First-principles data

DFT (PBEsol) run on Ta₃W₂N₅ [#187], neutral Ta_W, pure-element reservoirs, 40-atom supercell finished: formation energy = -2.44 eV
DFT (PBEsol) run on HgIn₂PbBr₄ [#12] finished: bulk modulus B = 21 GPa
DFT (PBEsol) run on CoCu3Al4 [P4/mmm], (110) surface, 6.2 Å film finished: work function Φ = 4.70 eV
mBEEF run on Ta4WC5, (100) film, about 14 Å thick ({211} on the underlying cubic axes), with Hf for the outermost Ta finished: work function Φ = 3.75 eV
r2SCAN meta-GGA run on MnFeSi [P3m1], neutral Fe vacancy (next to 2 Mn and 6 Si), 36-atom cell, from the pure elements (remark: not the ground state; doubtful) finished: formation energy = 1.45 eV
DFT (PBEsol) run on Co₄AsSb₃ [#25], neutral Asᵢ, calculated in a cell of 32 atoms (remark: doubtful: a label or description may not fit the structure that was computed) finished: average DOS within approximately ±0.4 eV of the Fermi level = 0.673 states/eV per atom
PBEsol+D3(BJ) run on Mg₂CdZnO₄ [#6], Ag_Cd (site 1 of 2), on 1 of 4 sublattice sites finished: net magnetic moment of the simulation cell (spin only) = 0.998 Bohr magnetons, max. atomic spin moment m_s = 0.319 Bohr magnetons
HSE06 hybrid DFT run on khatyrkite (Al₂Cu) finished: average DOS within approximately ±0.4 eV of the Fermi level = 0.285 states/eV per atom
DFT (PBEsol) run on Ag₅Al [#65], (010) surface plane, 6.0 Å thick finished: average DOS within approximately ±0.2 eV of the Fermi level = 0.364 states/eV per atom
BEEF-vdW run on In₄P₃As [#160], (112̄0) surface plane, 10.5 Å thick finished: electron affinity (EA) = 4.36 eV
r2SCAN meta-GGA run on W₂Co₃Ni₃ [#155] finished: average DOS within approximately ±0.4 eV of the Fermi level = 0.794 states/eV per atom
rev-vdW-DF2 run on δ′-niobium mononitride [#194] finished: average DOS within approximately ±0.4 eV of the Fermi level = 0.216 states/eV per atom
HSE06 hybrid DFT run on Hg₂ZnS₃ [#36], (010) surface plane, 7.0 Å thick finished: ionization energy = 6.22 eV
DFT (PBEsol) run on BaZn₂AsSb [#129], (100) surface plane, 4.8 Å thick finished: average DOS within approximately ±0.2 eV of the Fermi level = 0.327 states/eV per atom
DFT (PBEsol) run on Ag2In [I41/amd], (101) surface, 8.2 Å film (remark: doubtful) finished: average DOS within approximately ±0.2 eV of the Fermi level = 0.386 states/eV per atom
r2SCAN meta-GGA run on Zn₂Cr₃AlSe₈ [#166], neutral Zn_Cr, pure-element reservoirs, 28-atom supercell finished: formation energy = 1.70 eV
r2SCAN meta-GGA run on ScPt₂Si [#63], (110) surface plane, 3.4 Å thick finished: average nearest-neighbour interatomic distance = 2.437 Å, slab thickness d between the centres of the outermost atoms = 2.612 Å, closest atom–atom distance = 2.373 Å
HSE06+D3(BJ) run on TiSn₃S₇Te [#156] finished: average DOS within approximately ±0.4 eV of the Fermi level = 0.199 states/eV per atom
DSH run on Ga₅Al₃P₈ [#6] finished: calculated largest gap near E_F = 2.362 eV, calculated ε(lowest unoccupied) − ε(highest occupied) = 2.362 eV
HSEsol run on Sn₂PtSe₆ [#162], isolated sheet, 1L finished: ionization energy = 6.60 eV
r2SCAN meta-GGA run on MgSc₂O [#160], (112̄0) surface plane, 4.8 Å thick finished: work function Φ = 3.25 eV
r2SCAN meta-GGA run on AuNi₅Se₈ [#216], neutral Vac_Se (next to 1 Au and 3 Ni), calculated in a cell of 28 atoms finished: average outward movement of the atoms coordinating the defect site = 0.138 Å, maximum change in position of a host atom = 0.235 Å
HISS run on WMo₈ [#139], (100) surface plane, 9.4 Å thick finished: calculated band gap = 0.00 eV
MACE-MPA-0 (machine-learned potential) run on Hf₃Co₂Zn₃ [#157], neutral Vac_Co, pure-element reservoirs, 24-atom supercell finished: formation energy = 1.10 eV